First-principles data

F-terminated amorphous HfO$_2$ (6.7 F nm⁻²), reaction C4H9S* → C4H8 + S* + H* at a full inhibitor layer of butanethiol (bound by BuSH + F* → C4H9S* + HF; 4.2 per nm²), 1.19 nm² cell
functional: transition-state theory on optB88-vdW//r2SCAN+rVV10
remark: r2SCAN+rVV10 missed its lab check on layers' densities and losses; one patch of a glass that a learned potential made; the slab has a lower form
forward activation energy from the Arrhenius equation at 250 °C: 2.07 eV
log10 of the first-order rate constant of the forward reaction in s⁻¹ at 250 °C: -6.8
log10 of the reverse rate constant in s⁻¹ at 250 °C: 2.4
Arrhenius activation energy for desorption of the gaseous product at 250 °C: 0.58 eV
log10 k in s⁻¹ for the product desorption step at 250 °C: 10.7